First-principles data

the gas-phase ion-pair formation e⁻ + NHMe → CH3⁺ + NH⁻ + e⁻ (parent molecule: methylaminyl radical) was studied in r2SCAN-D4//ωB97X-D3(BJ) (remark: not checked against measurements), where its reaction threshold energy from thermochemistry at 0 K equals 13.07 eV.

a 4 ML MoS₂ film with layer sequence (AbA)(CaC)(BcB)(CbC) (atomic planes listed from the bottom, A/B/C for anions and a/b/c for cations) was studied in HSE06-D3(BJ) on r2SCAN+rVV10 geometries (remark: not checked against measurements), where its potential step (top vacuum minus bottom vacuum) equals 102.4 mV and its out-of-plane polarization P_2D (positive upward) equals 0.907 pC/m.

Within HSE06 on r2SCAN geometries, a Ga atom (bonded to 4 O; 2.50 Å from the defect) at an O vacancy (charge 0; the missing O was bonded to 1 In and 2 Ga; nearest metals Ga at 1.5 Å, In at 1.7 Å, Ga at 2.5 Å, Zn at 3.3 Å and In at 3.4 Å) in amorphous InGaZnO4 of low density (5.53 g/cm³) (remark: such values missed their lab check; a learned potential made the glass) is found to have a ⁷¹Ga quadrupole coupling C_Q (eQV_zz/h) of -23.6 MHz.

A free-standing 0.54 nm thick (100) film of Cu in Fm-3m (3 atomic layers, 300 K, current along [001]) was studied in DFT (r2SCAN) (remark: not checked against measurements), where its ballistic conductance per unit width at E − EF = -0.2 eV equals 8.27 G₀/nm, its ballistic conductance per unit width at E − EF = -0.1 eV equals 8.19 G₀/nm, its ballistic conductance per unit width at E − EF = +0.1 eV equals 8.38 G₀/nm and its ballistic conductance per unit width at E − EF = +0.2 eV equals 8.44 G₀/nm.

CH/Pt(111) was studied in rev-vdW-DF2, where its net Bader charge of the adsorbate equals -0.13 e, its adsorption-induced work function shift Δφ for a surface area of 1.29 nm² per adsorbate equals -0.22 eV and its largest harmonic frequency of the adsorbed species equals 2986 cm^-1.

the copper–bromine neutral-atom pair in isolation (lowest-lying state found, taken as positive with the positive pole at Br) was studied in scalar-relativistic r2SCAN, where its μ at 0.6 Å separation equals 0.89 D, its μ at 0.7 Å separation equals 0.77 D, its μ at 0.8 Å separation equals 1.66 D, its μ at 0.9 Å separation equals 0.55 D, its μ at 1 Å separation equals -0.44 D and its μ at 1.1 Å separation equals -1.24 D.

A Hf substitutional on Si in beta-Si₃N₄ (lowest formation energy configuration for each q) was studied in DFT (r2SCAN) (remark: not checked against measurements), where its (0/-) acceptor level above the valence band equals 4.08 eV, its rate of change with pressure of ET − EV for the (0/-1) level equals 10 meV/GPa and its pressure coefficient of the depth of the (0/-1) charge transition level below the conduction band edge equals 5 meV/GPa.

Within transition-state theory on HSE06-D3(BJ)//r2SCAN+rVV10, the reaction Mo(MeCp)(CO)2(NO) → Mo(MeCp)(CO)(NO)* + CO (Mo(MeCp)(CO)2(NO) = dicarbonyl(methylcyclopentadienyl)(nitrosyl)molybdenum) on NH₂/NH₃-terminated AlN(0001), with NH₂ on 3/4 and NH₃ on 1/4 of the topmost Al atoms (10 Pa gas pressure, 1.00 nm² cell) (remark: not checked against measurements; the polar slab has an unscreened field) is found to have an Ea for desorption of the gaseous product (Arrhenius, 250 °C) of 0.12 eV and a decadic logarithm of the rate constant for release of the gaseous product from the surface in s⁻¹ at 250 °C of 12.5.